## ordered AlSb0.5As0.5 (space group P-4m2), substitutional Sc on the Al site, alloy with ordered site occupancies
HSE06 results
distance from the Sc atom to its nearest neighbour, As (charge 0): 2.62 Å
displacement of the Sc atom from the lattice site (charge 0): 0.17 Å